Computed values

According to HSE06 on r²SCAN geometries, an O atom (bonded to 2 In and 1 Ga; 2.74 Å from the defect) at an O vacancy holding two H (charge 0; as two H on metals; the missing O was bonded to 1 In and 2 Ga; nearest metals Ga at 1.9 Å, Ga at 2.0 Å, In at 2.5 Å, In at 3.1 Å and In at 3.3 Å) in amorphous In-Ga oxide (In:Ga = 2:1) (remark: such values missed their lab check; a learned potential made the glass) has a ¹⁷O quadrupolar coupling constant C_Q of 5.59 MHz. According to HSE06, an H atom trapped in an O vacancy in amorphous In-Ga-Sn-Zn oxide (In:Ga:Sn:Zn = 2:1:1:2) (EF = EC, 12 sampled sites capable of trapping electrons) (remark: a learned potential made the glass; not checked against measurements) has a percentage of sites favoring the +1 charge state energetically of 100 %. According to rev-vdW-DF2, Rh(hfac)(CO)2 adsorbed on Rh(111) precovered with 15.9 Zn per nm² (1.57 nm² cell, hfac: hexafluoroacetylacetonate) (remark: this method missed its lab check on clean surfaces) has an Ead (negative = bound) of -0.95 eV and a change in adsorbate binding energy from the clean surface (positive = weakened, negative = strengthened) of 2.43 eV. At the binary-encounter-Bethe (BEB) theory on Hartree-Fock orbitals with an ωB97M-V threshold level, gaseous W(C2Me2)(CO)5 (name: (2-butyne)pentacarbonyltungsten) (remark: not checked against measurements) shows a total ionization cross section at an incident electron energy of 8 eV of 0.212 Å², a total ionization cross section at an incident electron energy of 10 eV of 1.24 Å², a total ionization cross section at an incident electron energy of 12 eV of 2.47 Å², a total ionization cross section at an incident electron energy of 15 eV of 4.41 Å², a total ionization cross section at an incident electron energy of 20 eV of 8.62 Å² and a total ionization cross section at an incident electron energy of 30 eV of 17.0 Å². At the HSE06-D3(BJ)//r²SCAN+rVV10 level, the reaction GeCl2(g) → GeCl2* (addition to dangling bonds; the Ge atom bridges the two sites) at two bonded surface atoms (bare Ge and bare Ge) on Ge(110) surface with its remaining dangling bonds terminated by H (A = 1.36 nm² per surface cell) (remark: not checked against measurements; one of the step's bonds has already formed) shows a ΔE_ads before reaction (negative if bound) of -1.02 eV. According to HSE06, the point defect Mo_Si in 4H-silicon carbide (4H, Si(k) site, charge state +1, 1 unpaired electron) (remark: rough, as its electronic state depends on the k-points; the force constants are rough) has a bond-stretching force constant k between Mo and its nearest C neighbor of 14.8 eV/Å², a Mo–C stretching force constant for the 2nd to 3rd nearest C atoms of 13.9 eV/Å² and a spring constant along the line from molybdenum to the 4th closest carbon atom of 12.4 eV/Å². According to DLPNO-CCSD(T)/CBS//B3LYP-D4 plus ωB97M-V/SMD solvation, the conversion of HCl + SnF3(OSi(OH)3) to Si(OH)4 + SnF3Cl in water (1 M undissociated species in pure water, implicit solvent only) (remark: checked against only a few measurements) has a Gibbs free energy of reaction at 25 °C of -50.8 kJ/mol. According to rev-vdW-DF2, the band of the bend of NH bonded to Ga and Hf (one mode per cell) at the reacting site after the step N-H* + HfCl4 → N-HfCl3* + HCl on GaN(10-10) with 1 ML NH2 atop surface Ga and 1 ML H atop surface N (one per site) (in-plane cell area of 1.0 nm²) (remark: the product may have lower forms) has an ω_harm of 997 cm⁻¹. According to HISS, a near-interface Si dangling bond with three O back-bonds at SiO2/Si(110) (4.3 Å into the amorphous SiO2 from interface 2, total charge 0, reaction: Si-H + H2O → Si-OH + H2) (remark: one path at one site in one model; may include a change elsewhere in the stack; not checked against measurements) has a transition state (TS) energy with the non-interacting neutral passivated defect and H2O gas molecule as the reference of 1.52 eV and a final-state energy relative to the isolated neutral passivated site and gas-phase H2O of -0.78 eV. According to HSE06, Bi on Se's site in alpha-GeSe (Pnma) (remark: this charge state isn't settled) has a closest bismuth–germanium distance, charge state +2 of 2.77 angstrom and a Bi displacement from the ideal lattice site, charge state +2 of 0.66 angstrom. At the HSE06 level, a W_In-O_i pair in c-indium oxide (most stable geometry for each charge state) (remark: not checked against measurements) shows a lowest eigenvalue of the elastic dipole tensor in charge state +1, with the Fermi level at the VBM (positive for lattice expansion) of -2.5 eV, a middle of the three eigenvalues of the elastic dipole P, charge state q = +1, Fermi level pinned at the VBM, P > 0 for expansion of 2.9 eV and a largest eigenvalue of the defect force-dipole tensor at charge +1, with the Fermi level at the valence band edge (positive when the defect expands the lattice) of 4.5 eV. According to DD-PBE0 on HSE06 geometries, Sn on P's site in zinc-blende GaP (F-43m) (charge 0, spin 1/2, about C1 symmetry, nucleus: Ga with 3 P at 2.35 to 2.36 Å and 1 Sn at 2.52 Å, 2.52 Å from the atom with the most spin) (remark: the isotropic part lacks core polarization) has a Fermi contact term for ⁶⁹Ga of -39.6 MHz and a dipolar hyperfine coupling T(⁶⁹Ga) (A∥ = A_iso + 2T) of -0.68 MHz. At the r²SCAN+rVV10 on rev-vdW-DF2 geometries level, an ordered monolayer of the carboxylic acid C9H18O2 (R-COOH → RCOO* + H*, R = octyl, H* on a surface anion) on uncovered (10-10) surface of hexagonal wurtzite-type ZnO (coverage 2.98 molecules nm⁻², 1 per surface cell) (remark: not checked against measurements) shows a grafting energy per molecule from the vapour onto the ungrafted surface (favourable when negative) of -3.10 eV. At the HSE06 on r²SCAN+rVV10 geometries level, antipolar Pbca-HfO2 with 12.5% of the host cations replaced by praseodymium and 3.12% of the oxygen sites left vacant to compensate (relaxed lattice parameters and positions (zero stress), one Hf28Pr4O62 SQS, no configurational averaging) (remark: not checked against measurements; the polar phase is strongly distorted; 4f levels left out) shows an E_HOMO − E_HOMO(polar Pca2_1 phase), anion-aligned of -0.07 eV and a conduction-band offset relative to the polar Pca21 phase (anion-aligned) of -0.03 eV. According to rev-vdW-DF2, Hf(CH3O)(MeCp)2(CH3) adsorbed on Si-terminated HfSi(210) (axes b < c < a) (remark: this method missed its lab check on binding energies) has a harmonic Gibbs free energy of adsorption at 10 Pa and 200 °C of -0.15 eV, a harmonic Gibbs free energy of adsorption at 10 Pa and 300 °C of 0.20 eV and a harmonic Gibbs free energy of adsorption at 10 Pa and 400 °C of 0.55 eV. At the r2SCAN level, a-InGaZnO4:O_i (charge state -1, bond lengths O–Ga 1.95 and 2.04 Å, O–Zn 2.12 Å) (remark: a learned potential made the glass; a lower form of another sort isn't counted) shows a Bader effective charge of that O of -0.93 e. At the r2SCAN level, an Al_Si-Sn_Si pair in alpha-quartz silica (charge 0, C1 symmetry, atom: the defect's Al, with 4 O as neighbours) shows an on-site IFC along the stiffest principal axis (rest of the lattice fixed) of 36.7 eV/Å², an on-site IFC (intermediate axis, other atoms fixed) of 25.5 eV/Å² and a lowest eigenvalue of the single-atom Hessian (all other atoms frozen) of 15.0 eV/Å². At the r2SCAN level, the point defect Ti_i in α-niobium dioxide (remark: this charge state isn't settled) shows a closest titanium–oxygen distance, charge state +5 of 2.04 angstrom, a closest titanium–oxygen distance, charge state +4 of 2.07 angstrom and a closest titanium–oxygen distance, charge state 0 of 2.07 angstrom. At the r2SCAN level, cadmium selenide (F-43m, #216) ([111] tensile deformation with full transverse and shear relaxation) shows a lateral strain in the [1-10] direction at 15% elongation of -3.3 %, a lateral strain in the [1-10] direction at 16.4% elongation of -3.3 %, a lateral strain in the [1-10] direction at 17.5% elongation of -3.3 %, a lateral strain in the [1-10] direction at 18.1% elongation of -3.1 %, a lateral strain in the [1-10] direction at 18.8% elongation of -3.0 % and a lateral strain in the [1-10] direction at 20% elongation of -2.6 %. According to harmonic transition-state theory on RPBE//rev-vdW-DF2, the reaction H2* → 2 H* on Si-terminated tetragonal WSi2(112) precovered with 4.8 CH per nm² (1.24 nm² cell) (remark: the surface itself rearranges) has a log10 of the forward rate constant in s⁻¹ at 200 °C of 2.5, a log10 of the forward rate constant in s⁻¹ at 300 °C of 3.8, a log10 of the forward rate constant in s⁻¹ at 400 °C of 4.7, a log10 of the reverse reaction rate per site in s⁻¹ at unit coverages and 300 °C of -3.9 and a log10 of the unblocked reaction probability per gas-surface encounter at 300 °C (no blocking by the layer) of -8.6. According to LDA, wurtzite GaN with Ca on 16.7% of the cation sites and Zr on 16.7% of the cation sites ((0001) film at -2% biaxial strain, one quasi-random Ga32Ca8Zr8N48 cell, lowest unconstrained path found for polarization reversal in 48 formula units) (remark: not checked against measurements) has a ferroelectric switching barrier of 67.1 meV per formula unit. At the r2SCAN level, trinickel aluminide (Pm-3m, #221) (L1₂ structure, shear on (111) along [1-10], all other stresses relaxed) shows a true shear stress at a shear strain of 1.4% of 0.93 GPa, a true shear stress at a shear strain of 3.5% of 2.33 GPa, a true shear stress at a shear strain of 7% of 4.65 GPa, a true shear stress at a shear strain of 10.5% of 6.13 GPa, a true shear stress at a shear strain of 12.2% of 6.53 GPa and a true shear stress at a shear strain of 14% of 6.73 GPa. At the HSE06 on r²SCAN+rVV10 geometries level, wurtzite-type GaN with magnesium substituted on 12.5% and germanium on 12.5% of the cation sites (zero external stress, single Ga36Mg6Ge6N48 SQS cell, lowest-lying free (unconstrained) switching path found, 48-f.u. cell) (remark: not checked against measurements) shows a ferroelectric switching barrier of 96.1 meV per formula unit. At the HSE06 ΔSCF on r²SCAN geometries level, interstitial H in zinc-blende ZnSe (F-43m) (charge -1, atom: Se with 4 Zn at 2.42 to 2.90 Å, 4.7 Å from the defect) (remark: such values missed their lab check, which had only other elements) shows a Se 3d core-level shift relative to the perfect crystal of -0.68 eV. At the LAK on r²SCAN geometries level, an O atom (bonded to 4 In at 2.18 to 2.26 Å) in a-In-Zn-O (cation ratio In:Zn = 2:1) (non-defective cell, melt-quench realization 4) (remark: such values missed their lab check; a learned potential made the glass) shows a ¹⁷O quadrupolar coupling constant C_Q of 1.79 MHz. At the transition-state theory on r²SCAN+rVV10 level, the etch step *MoI + *I → MoI2(g) (the Mo is an adatom, and takes I from the terrace) on Mo(110) with a terrace I coverage of 0.9 nm⁻² (surface area of 1.12 nm² per cell) (remark: not checked against measurements; a higher saddle may lie on the way; the products lie above the transition state) shows a base-10 logarithm of the rate constant over the barrier, in s⁻¹, at 25 °C of 7.5, a base-10 logarithm of the rate constant over the barrier, in s⁻¹, at 250 °C of 9.6 and a base-10 logarithm of the rate constant over the barrier, in s⁻¹, at 600 °C of 10.8. At the HSE06 (partly with r²SCAN force constants) + T-matrix and Boltzmann transport level, the point defect Li_i in cubic diamond (carbon) (charge 0, 1 unpaired e⁻, defect conc. 1E20/cm³) (remark: the same calculation in r2SCAN missed its lab check; leaves out scattering by the defect's spin or reorientation; from a small supercell, whose images affect the defect strongly) shows an average phonon-defect relaxation rate 1/τ at 4 THz, force-constant change only of 0.10 ns⁻¹, an average phonon-defect relaxation rate 1/τ at 6 THz, force-constant change only of 0.56 ns⁻¹, an average phonon-defect relaxation rate 1/τ at 8 THz, force-constant change only of 2.0 ns⁻¹, an average phonon-defect relaxation rate 1/τ at 12 THz, force-constant change only of 14 ns⁻¹, an average phonon-defect relaxation rate 1/τ at 16 THz, force-constant change only of 64 ns⁻¹ and an average phonon-defect relaxation rate 1/τ at 24 THz, force-constant change only of 82 ns⁻¹. According to PBEsol, a random distribution of Si on the Al sublattice of nickel monoaluminide (Pm-3m, #221) (25.0 defects per 100 lattice sites, i.e. 50% of the Al sublattice) has a calculated density of 6.36 g/cm^3 and a volume dilatation referred to a perfect lattice of as many sites (uncertain by no less than 0.5 percentage points) of -3.6 %. At the B3LYP-D4/C-PCM level, TS2 for F⁻-mediated Si–N bond cleavage of SiF3–N(SiH3)2 in water, a cluster model of Si₃N₄ (6 further explicit waters, etchant at 1 mol/L, associative path; at this point: Si-O forms) shows a distance between the central Si and the leaving N of 1.762 angstrom, an unsigned wavenumber of the imaginary mode of 72 cm⁻¹, an interatomic distance r(Si-O) for the developing bond of 2.742 angstrom and a forming bond–leaving group bond angle of 79 °. According to r2SCAN, interstitial Zr at the Frank partial of vacancy type in Si (Fd-3m) (Burgers vector 1/3⟨111⟩, line along ⟨110⟩, fault plane (111), core structure: 5/7 ring, with every atom fourfold, one defect per 15.4 Å of line) has a dNN(Zr), bulk, q = +1 of 2.52 angstrom, a Lowdin charge of Zr, bulk defect in charge state +1 of 0.15 e and a Hirshfeld μ(Zr), bulk site, charge state +1 of 0.88 μB. According to r2SCAN, a Ga atom (bonded to 5 O; 1.62 Å from the defect) at an O vacancy (charge +2; the missing O was bonded to 3 Ga; nearest metals Ga at 1.6 Å, Ga at 2.1 Å, Ga at 2.2 Å, Ga at 3.1 Å and Ga at 3.3 Å) in non-crystalline Ga2O3 (remark: such values missed their lab check; a learned potential made the glass; includes a lasting rearrangement of the glass) has a ⁷¹Ga C_Q of 20.0 MHz and a quadrupolar asymmetry parameter ηQ of 0.10. According to r2SCAN, CoSi2 (fluorite, C1), Σ11 (113)[1-10] symmetric tilt GB, S on Co site (solute on the Co site 3.6 Å away from the interface plane, boundary area of 0.94 nm² per solute atom) (remark: not checked against measurements) has a segregation energy relative to a substitutional site in bulk CoSi2 (negative = favorable segregation) of 0.66 eV.